Formula, Space group, Case, Functional, Result
EuMo2O8Tl, #126, "(201)-oriented surface, outermost layer O (out of Mo2O2), subsurface Tl (out of TlEu), O, a half-occupied layer of Mo2O2, O, O, Eu (out of TlEu), O, O, O, Mo2O (out of Mo2O2) and O", r²SCAN, outer atoms move out from slab middle (O) 0.09 Å
P15Sr, #2, "(001)-oriented surface, outermost layer P, subsurface 2 P", r2SCAN+rVV10, outer atoms move out from slab middle (P) 0.03 Å
Sr3Se2S, Immm, "(010) surface, ending in Sr3Se2S over Sr3Se2S", r2SCAN+rVV10, outer atoms move out from slab middle (Sr) -0.07 Å; outer atoms move out from slab middle (Se) 0.05 Å; outer atoms move out from slab middle (S) -0.07 Å
MnP4, #9, "(010)-oriented surface, outermost layer 2 P, subsurface P", r²SCAN, outer atoms move out from slab middle (P) 0.06 Å
B2BaGa2O7, #63, "(111)-oriented surface, outermost layer a half-occupied layer of O, subsurface GaB, O, O, a half-occupied layer of O and BO", r²SCAN, outer atoms move out from slab middle (O) 0.22 Å
As2BaO6, #15, "(110)-oriented surface, outermost layer O, subsurface Ba", r²SCAN, outer atoms move out from slab middle (O) 0.17 Å
B2CuF8, #12, "(010)-oriented surface, outermost layer 2 F, subsurface CuB2F4", r2SCAN+rVV10, outer atoms move out from slab middle (F) -0.02 Å
Ba4F4Ga2MnS6, #64, "(001)-oriented surface, outermost layer a half-occupied layer of F, subsurface Ga", r²SCAN, outer atoms move out from slab middle (F) -0.30 Å
Ir4Sn4Sr3, #217, "(110)-oriented surface, outermost layer a half-occupied layer of Sr, subsurface Sn", r²SCAN, outer atoms move out from slab middle (Sr) -0.15 Å
OSc6, #162, "(10-10)-oriented surface, outermost layer 2 Sc, subsurface Sc2O", r²SCAN, outer atoms move out from slab middle (Sc) -0.04 Å
SnSiS3, P21/c, "(110) surface, ending in S (out of 3 S) over S, S (out of SnS), Si, Si, S, Sn (out of SnS), 2 S (out of 3 S) and Sn", r2SCAN+rVV10, outer atoms move out from slab middle (S) -0.01 Å
AlCa2Pt2, #15, "(100)-oriented surface, outermost layer Ca, subsurface Pt", r²SCAN, outer atoms move out from slab middle (Ca) 0.21 Å
Ta3AlC2, P63/mmc, "(10-10) surface, ending in half a plane of TaAl over TaC", r²SCAN, outer atoms move out from slab middle (Ta) -0.22 Å; outer atoms move out from slab middle (Al) -0.23 Å
ordered Sn0.5Ge0.5Te, #62, "(001)-oriented surface, outermost layer Sn, subsurface Te", r2SCAN+rVV10, outer atoms move out from slab middle (Sn) -0.17 Å
HfNb3O6, #148, "(21-34)-oriented surface, outermost layer Hf0.5Nb0.5O2 (out of HfNb3O6), subsurface Hf0.5Nb2.5O4 (out of HfNb3O6) and HfNb3O6", r²SCAN, outer atoms move out from slab middle (O) 0.02 Å; outer atoms move out from slab middle (Nb) -0.01 Å; outer atoms move out from slab middle (Hf) -0.26 Å
YZnGe, P63/mmc, "(10-14) surface, ending in Zn over Ge, Ge, Zn and 4 Y", r²SCAN, outer atoms move out from slab middle (Zn) -0.25 Å
Ba2S4Si, #62, "(001)-oriented surface, outermost layer Ba, subsurface 2 S, BaS2, Si, Si and BaS", r2SCAN+rVV10, outer atoms move out from slab middle (Ba) -0.16 Å
Fe2O7Sr3, #139, "(001)-oriented surface, outermost layer O, subsurface Sr", r²SCAN, outer atoms move out from slab middle (O) -0.03 Å
Tl2Zn(SO4)2·6H2O, P21/c, "(001) surface, ending in H (out of OH2) over half a plane of H, OH (out of OH2), 2 O, H, Tl, O, SH, O, O, H, ZnO2, H, O, O, SH, O, Tl, H, 2 O, OH2, 2 H, OH2 and 2 O", r²SCAN, outer atoms move out from slab middle (H) -0.98 Å
MnGaSe3, Pnma, "(102) surface, ending in Se over Se", r²SCAN, outer atoms move out from slab middle (Se) -0.11 Å
Pt2ScSn, #225, "(110)-oriented surface, outermost layer Pt2ScSn, subsurface Pt2ScSn", r²SCAN, outer atoms move out from slab middle (Sc) -0.02 Å; outer atoms move out from slab middle (Pt) -0.19 Å; outer atoms move out from slab middle (Sn) 0.12 Å
GeTiY, #129, "(100)-oriented surface, outermost layer GeTiY, subsurface GeTiY", r²SCAN, outer atoms move out from slab middle (Y) -0.02 Å; outer atoms move out from slab middle (Ti) -0.12 Å; outer atoms move out from slab middle (Ge) -0.13 Å
C24H28B2CaN16O2, P-1, "(011) surface, ending in H (out of C2H2N) over CHN (out of C3H3N), half a plane of C2N2, C2H2 (out of C3H3N), H, H, C2H2, C2HN (out of C2H2N) and N", r2SCAN+rVV10, outer atoms move out from slab middle (H) 0.08 Å
Te3Ti2, #11, "(100)-oriented surface, outermost layer Te, subsurface Ti", r2SCAN+rVV10, outer atoms move out from slab middle (Te) -0.01 Å